* AuIn2 (Fm-3m), temperature: 700, phases: crystal: DFT (r2SCAN) V_cryst (AIMD, 700 K) 24.77 Å³/atom